V2CuZn (space group Ama2) | PBEsol | formation energy 0.14 eV/atom